Simulation summary

PET-OMAD-S (machine-learned potential) predicts that Zr2TaRh (P4/mmm) has an elastic constant C44 of 54.47 GPa, a Poisson's ratio (Hill average) of 0.371, a longitudinal speed of sound in a polycrystal of 4.310 km/s, a transverse speed of sound in a polycrystal of 1.949 km/s and an elastic Debye temperature of 248.0 K. rVV10 gives a nanosheet of GaInSe₃ (Cmc2₁, no. 36) (2 layers) an ionization potential of 6.2 eV. rev-vdW-DF2 gives a (112̄0)-oriented C₂CsPtRb surface (P3m1, no. 156) (5.5 Å film) an ionization potential of 1.4 eV. PBEsol predicts that neutral Ag on the Sb site (Ag_Sb) (site 2 of 2) in silver antimony telluride (P3̄m1, no. 164) (36-atom cell) has a density of states within about 0.4 eV of the Fermi level of 0.450 states/eV per atom. rev-vdW-DF2 gives Ga₃InSSe₃ (Pm, no. 6) (remark: without LO-TO splitting) a highest zone-center phonon of 300 cm-1. HSE06 gives a neutral missing Hf atom (v_Hf) in HfNTi (P3m1, no. 156) (27-atom cell) a density of states within about 0.4 eV of the Fermi level of 0.515 states/eV per atom. HSE06 predicts that the (001) surface of Hf6MnZn5 (Immm) (20.5 Å film) has a work function of 4.4 eV. HISS predicts that a (100)-oriented F₄NbOTl surface (C2, no. 5) (13.9 Å film) has a calculated smallest direct gap of 5.553 eV. HLE17 gives AlBi₃Cs₃Ga₂H₃ (R3, no. 146) (remark: doubtful: the gap is so narrow that the bands may be inverted) a hole mass (harmonic mean over directions) of 0.057 m_e. MS-PBEl predicts that BiPt₂Sb (P6̄m2, no. 187) has a density of states within about 0.4 eV of the Fermi level of 0.487 states/eV per atom. HSE06 predicts that Nb substituting for Sc (3-fold site) in Sc3C2Sb (P63/mmc) (1 in 18) (remark: doubtful: the cells may differ in a second way, such as a distortion that only some of them made, so their differences needn't come from the stated change) has a substitution energy of -1.5 eV. vdW-DF2 predicts that GaPt₂Ti₃ (P4/mmm, no. 123) has a density of states within about 0.4 eV of the Fermi level of 0.965 states/eV per atom. HSE06 predicts that BaI₄O₁₂Pd (P1, no. 1) has a lattice constant a of 5.964 Å, a lattice constant b of 7.444 Å and a lattice constant c of 8.154 Å. MACE-MPA-0+D3(BJ) (machine-learned potential) predicts that a nanosheet of Cl₄NaOTa (C2/m, no. 12) (1 layer) has a cleavage energy of 0.2 J/m2. PBEsol predicts that a (101̄0) thin film of AuCoSn₄ (about 8 Å thick ({211} on the underlying cubic axes)) has a density of states within about 0.2 eV of the Fermi level of 0.605 states/eV per atom. When TeO2 (α, P41212) is measured, the optical gap is 3.75 eV. HSE06 gives tellurium dioxide (P2₁2₁2₁, no. 19) a calculated widest gap near the Fermi level of 4.238 eV and a calculated gap between filled and empty levels of 4.238 eV.